When neutral interstitial N in AlB₃N₄ (space group P-43m, #215) (32 atoms/cell) is calculated with HSE06, the calculated widest gap near the Fermi level is 1.900 eV, the calculated gap between filled and empty levels is 1.292 eV, the net spin moment of the cell is 1 μB and the largest spin moment on one atom is 0.353 μB.